Titanium vacancy hopping in titanium disilicide (TiSi2) (Cmcm) (self-diffusion, axes a < c < b) was studied in r2SCAN, where its relaxation volume in the lowest-energy state equals -5.1 Å3 and its V_rel (saddle point) equals 11.5 Å3.
Within PBEsol, Pd diffusion along the symmetric tilt grain boundary of hcp Ru with boundary plane (10-11) and tilt axis [1-210] (remark: the same calculation in r2SCAN missed its lab check) is found to have an E_seg relative to the most stable bulk Ru site (negative = bound) of -0.12 eV.
the reaction Ru(chd)(CO)3* → Ru(cyclo[CH2CHCHCHCHCH])(CO)3* + H* on Al-terminated RuAl(100) precovered with 22.3 Ru per nm² (1.61 nm² cell, chd: 1,3-cyclohexadiene) was studied in harmonic transition-state theory on r2SCAN+rVV10//rev-vdW-DF2 (remark: the same calculation in rev-vdW-DF2 missed its lab check on clean surfaces' barriers; may include the slab's own magnetism; the program warned about an electronic state; the layer rearranges into a higher form than its reference, and a lower one may exist; the search may have missed a lower arrangement of the layer; may be too fast, as any rise to the separated fragments isn't counted; further bonds break past the saddle), where its log10 of the fraction of gas-phase collisions with the surface that lead to reaction at 300 °C equals 0.0.
An unsupported (10-11) film with a thickness of 1.78 nm, made of titanium (Ti) (P6_3/mmc) (16 atomic layers, both faces Ti-terminated and cut 0.37 Å above the next layer, 300 K, current along [1-210], by projection on atomic spheres) was studied in r2SCAN (remark: magnetic here, unlike the bulk, perhaps spuriously; functionals differ widely on its moments), where its layer-resolved ballistic conductance fraction (layer 1 from the top) equals 5.2 %, its layer-resolved ballistic conductance fraction (layer 2 from the top) equals 7.0 %, its layer-resolved ballistic conductance fraction (layer 3 from the top) equals 5.2 %, its layer-resolved ballistic conductance fraction (layer 4 from the top) equals 5.4 %, its layer-resolved ballistic conductance fraction (layer 5 from the top) equals 6.6 % and its layer-resolved ballistic conductance fraction (layer 6 from the top) equals 6.7 %.
Within HSE06 on r2SCAN geometries, an In atom (bonded to 5 O; 3.41 Å from the defect) at an O vacancy with one H 2.7 Å away (charge -1; as H on metal; the missing O was bonded to 3 In and 1 Zn; the metals nearest to the vacant site are In at 1.5 Å, In at 2.1 Å, Zn at 2.2 Å, In at 2.4 Å and In at 3.7 Å) in amorphous In-Zn oxide (In:Zn = 2:1) (remark: such values missed their lab check, which had only other elements; a learned potential made the glass; it may ionize in a larger cell; metals trap two of the electrons, and in HSE06 such forms are almost never as stable as charge +1) is found to have a C_Q (e²qQ/h) of ¹¹⁵In of -129 MHz.
Within r2SCAN on HSE06 geometries, P on Si's site next to a vacancy of Hf in HfSiO4 (I41/amd) (charge 0, spin 1/2, about C1 symmetry, nucleus: Hf with 8 O at 2.10 to 2.27 Å, 4.55 Å from the atom with the most spin) (remark: this charge is never the stable one; the isotropic part lacks core polarization) is found to have a Hf-177 isotropic HFCC of -1.48 MHz and a dipolar ¹⁷⁷Hf hyperfine coupling constant T (A∥ = a_iso + 2T) of -0.05 MHz.
The band of the bend of OH bonded to two Al and Hf (the lower in wavenumber of 2 such; one mode per cell) at the reacting site after the step O-H* + O-Hf(OH)3* → (O)2Hf(OH)2* + H2O (earlier: HfCl4 binds at O-H and loses Cl as HCl, then H2O replaces the grafted group's Cl with OH, releasing HCl (three times)) on hydroxylated alpha-Al2O3 (0001) carrying 15.3 × 10¹⁴ bridging OH/cm² (1.4 nm² cell) was studied in r2SCAN+rVV10 (remark: such values missed their lab check in r2SCAN+rVV10; the product may have lower forms), where its harm. freq. equals 882 cm^-1.
Within detailed balance with unit sticking on rev-vdW-DF2, the HCOOH/Rh(100) adsorption system (remark: this method missed its lab check on binding energies) is found to have a log10 of the desorption rate constant in s⁻¹ at 200 °C of 8.2, a log10 of the desorption rate constant in s⁻¹ at 300 °C of 9.5 and a log10 of the desorption rate constant in s⁻¹ at 400 °C of 10.4.
Within rev-vdW-DF2//r2SCAN+rVV10, the ligand transfer O* + MoF6 → O-MoF5* + F*, which hands F to a top Ti atom (originally bonded to 5 O) on bare anatase TiO2 (101) slab (1.55 nm² cell) (remark: not checked against measurements; a barrierless path may exist; a lower path may exist) is found to have a reaction barrier with respect to the adsorbed reactant of 0.32 eV, a saddle-point energy relative to the separated reactants of -0.07 eV, an E_b,rev of 1.62 eV and a maximum energy climb along the reaction path, from any state to a later one of 0.32 eV.
the reaction Rh(CH2CHCH2)(CO)2* → Rh(CO)2* + CH2CHCH2* on Al/Rh-terminated RhAl(110) precovered with 7.9 H per nm² (1.01 nm² cell) was studied in optB88-vdW//rev-vdW-DF2 (remark: the same calculation in rev-vdW-DF2 missed its lab check on clean surfaces' barriers; the surface itself rearranges; the layer rearranges into a higher form than its reference, and a lower one may exist), where its activation energy (E_a) relative to the adsorbed reactant state equals 1.72 eV, its apparent activation barrier, referenced to the gas-phase reactant equals -0.51 eV and its coverage-induced shift of the transition-state energy from its clean-surface value, both relative to the gas phase equals 1.87 eV.
Si on Ge's site next to interstitial O in diamond-cubic Ge (Fd-3m) (in its lowest form at each charge) was studied in DD-r2SCAN, where its minimum principal component of the elastic dipole tensor for q = 0 (positive = expansive) equals 0.7 eV, its middle principal value of the elastic dipole tensor P_ij at q = 0 (positive = expands the crystal) equals 1.0 eV and its largest principal value of the elastic dipole tensor in charge state 0 (positive for lattice expansion) equals 13.6 eV.
one Bi atom on suspended graphene with a tetravacancy of one C and its three nearest neighbours, mono-H-terminated at all 6 rim atoms (at its deepest site) was studied in r2SCAN+rVV10, where its out-of-plane distance from the centre plane of the sheet equals 2.71 Å, its net atomic charge of Bi from Bader analysis equals 0.32 e and its Hirshfeld spin moment of Bi equals 1.94 μ_B.
Within r2SCAN on HSE06 geometries, the Mg_Al-Zr_Al complex in wurtzite aluminum nitride (charge -1, spin 1/2, about Cs symmetry, nucleus: N with 3 Al at 1.84 to 1.88 Å and 1 Zr at 2.13 Å, 2.13 Å from the atom with the most spin, mean of 2 alike) is found to have a quadrupolar coupling constant C_Q for nitrogen-14 of -0.70 MHz and a Voronoi atomic spin population ρ of 0.048 electrons.
Within r2SCAN ΔSCF, a Ta atom (bonded to 1 O at 2.02 Å and 5 N at 2.06 to 2.22 Å; bonded to the added O; 2.3 Å into the electrode from the electrode's outer plane) at interstitial O (3.4 Å into the electrode from the electrode's outer plane) in a stack of TaN(001)/m-HfO2(001)/TaN(001) stack (remark: atoms' shifts narrowly missed their lab check; one small model of the interface; the stack has a lower, rebuilt form; includes a wider rearrangement of the stack) is found to have a Ta 4f binding-energy shift from gaseous TaF5 (Fermi-level reference for the solid, vacuum-level reference for the gas) of -11.45 eV and a Ta 4f core-level shift (CLS) referenced to the mean binding energy within the electrode in the absence of the defect of 0.50 eV.
The reaction Cu* + Cl* + CH3SH(g) → Cu vacancy + Cu(SCH3)(g) + HCl(g) at a top Cu atom (originally bonded to 3 Cl) on (110) surface of CuCl (1.60 nm² cell) was studied in r2SCAN+rVV10 (remark: this method missed its lab check on which materials etch; the whole slab distorted, so it may not be the real surface), where its overall reaction energy per removed atom equals 3.35 eV.
BCl3 adsorbed on GaN(10-10) carrying a single OH on every top-layer Ga and a single H on every top-layer N (coverage 1.01 per nm², intact) was studied in r2SCAN+rVV10 (remark: at best metastable, as a reacted form is lower in r2SCAN+rVV10; a bond of the surface opens), where its shortest bond from adsorbate B to surface O equals 1.37 Å, its shortest H···Cl hydrogen-bond distance (surface O-H donor) equals 1.98 Å and its largest B-Cl bond length change upon adsorption equals 0.288 Å.